Simulation summary

Formula; System; Method; Remark; Result
wurtzite GaN alloyed with Y at 33.3% of the cation sites; (0001) film, 0% biaxial strain, one Ga32Y16N48 SQS, single-domain; r2SCAN+rVV10; not checked against measurements; "elastic constant C11 234 GPa; elastic constant C12 129 GPa; elastic constant C13 118 GPa; elastic constant C33 216 GPa; elastic constant C44 62 GPa"
amorphous InGaZnO4 (cooled at 3 K/ps); "interstitial H (charge 0; with a neutral H atom or a hole on O)"; DFT (r2SCAN); "not checked against measurements; a learned potential made the glass; such forms are almost never the stable ones; most sites ionize in HSE06"; "standard deviation of the whole ESR pattern from In, Ga and H hyperfine splittings (mean over 13 sites) 18.8 mT; standard deviation of the whole ESR pattern from In, Ga and H hyperfine splittings (lowest of 13 sites) 14.7 mT; standard deviation of the whole ESR pattern from In, Ga and H hyperfine splittings (highest of 13 sites) 31.6 mT; scatter (1σ) of the standard deviation of the whole ESR pattern from In, Ga and H hyperfine splittings (over 13 sites) 4.4 mT"
an O vacancy holding one H in amorphous In-Ga-Zn oxide (In:Ga:Zn = 1:1:4); mean over sites; HISS; "a learned potential made the glass; not checked against measurements; some of its traps are shallow in r2SCAN, and may ionise in a larger cell"; "transition level below conduction band (+1/-1) -0.43 eV; transition level below conduction band (+1/-1, after any downhill hop at each charge) -0.47 eV"
an extra O atom in amorphous Ta75Si25; in one cell, at the highest saddle of the easiest endless path, with nearby atoms Ta 1.95, Ta 2.00, Ta 2.07 Å away, without zero-point energy; RPBE on rescaled r2SCAN geometries; "not checked against measurements; for H in metallic glasses such barriers are mostly above the measured ones; a learned potential made the glass"; activation energy of permeation (per atom, from triplet O2 gas) -1.53 eV
reaction Ru(PhEt)(chd)* → Ru(chd)* + PhEt* on Ru(0001) precovered with 7.5 NH per nm²; 1.59 nm² cell, PhEt: ethylbenzene, chd: 1,3-cyclohexadiene; RPBE//rev-vdW-DF2; "the clean surface's value is doubtful; DFT didn't follow the whole path; it binds differently on the clean surface"; energy of the transition state less that on the clean surface, both relative to the gas 0.46 eV
amorphous TiO2 surface with an OH density of 4.1 nm⁻²; "reaction O-H* + Ru(EtCp)2 → O-Ru(EtCp)* + EtCpH (Ru(EtCp)2 = bis(ethylcyclopentadienyl)ruthenium) at a full inhibitor layer of pyridine (bound by pyridine + H* → C5H6N*; 1.4 per nm²), A = 1.46 nm², P = 10 Pa"; transition-state theory on r2SCAN+rVV10; "not checked against measurements; one patch of a glass that a learned potential made; the reference layer relaxed to a lower form; with estimated vibrations"; "log10 of the net rate per site in s⁻¹, ignoring competing reactions (150 °C) -18.2; log10 of the net rate per site in s⁻¹, ignoring competing reactions (250 °C) -15.1; log10 of the net rate per site in s⁻¹, ignoring competing reactions (350 °C) -12.9"
amorphous phase of In-Ga-Zn-O with 3:1:2 cation stoichiometry; "O atom (bonded to 2 In and 1 Zn; to 3 In and 1 Zn without the defect; 3.42 Å from the defect) at interstitial H (charge -1; as a hydroxyl; nearest metals Ga at 2.5 Å, In at 2.8 Å, Zn at 2.8 Å, Zn at 3.2 Å and Ga at 3.3 Å)"; HSE06 on r2SCAN geometries; "such values missed their lab check; a learned potential made the glass; it may ionize in a larger cell; metals trap two of the electrons, and in HSE06 such forms are almost never as stable as charge +1"; quadrupole coupling C_Q of ¹⁷O 5.16 MHz
Si2H6* → 2 SiH3* on Cl-precovered Mo(110) (8.9 Cl/nm²); periodic surface cell of 1.12 square nanometres; optB88-vdW//rev-vdW-DF2; "the same calculation in rev-vdW-DF2 missed its lab check on clean surfaces' barriers; the layer rearranges into a higher form than its reference, and a lower one may exist; only an estimate, as no saddle converged"; "reverse activation barrier from the separately adsorbed products 0.75 eV; energy of the transition state relative to the gas-phase reactant 1.28 eV"
vapor-phase conversion of CoCl2 into CoHCl3 via HCl oxidative addition; -; r2SCAN-D4//ωB97X-D3(BJ); "the same calculation in ωB97M-V missed its lab check on activation energies; spin-contaminated"; activation enthalpy at 298 K (from separated reactants, doublet path) 105.5 kJ/mol
wurtzite Ga0.75Sc0.25N with Al on 8.33% of the cation sites; stress-free, one quasi-random Ga32Sc12Al4N48 cell, single domain; r2SCAN+rVV10; -; "clamped-ion piezoelectric constant e33 -0.84 C/m²; internal-strain part of the piezoelectric constant e33 2.45 C/m²; clamped-ion elastic constant C33 384 GPa"
α-gallium nitride; Ir(i), charge-state-specific ground-state geometry; DFT (r2SCAN); not checked against measurements; "relaxation volume (charge +3, Fermi level at the valence band top) 17.7 Å³; relaxation volume (charge +3, Fermi level at the conduction band bottom) 34.8 Å³; slope of the formation energy with tensile biaxial strain in the (001) plane (charge +3, Fermi level at the valence band top) -492 meV/%; slope of the formation energy with tensile strain under uniaxial stress along [100] (charge +3, Fermi level at the valence band top) -166 meV/%"
CH3N(CH)CH2CN(CH)CH3* fragmentation step giving CH3N(CH)CCH2* + CH3NCH* on a CoAl(110) slab with an Al/Co mixed termination; -; RPBE//rev-vdW-DF2; not checked against measurements; reaction energy (each species adsorbed separately) -1.07 eV